The (10-17) surface of Y8C3O [R-3m] (ending in 2 Y over CO and 2 Y) was studied in r2SCAN+rVV10, where its workfunction equals 3.58 eV.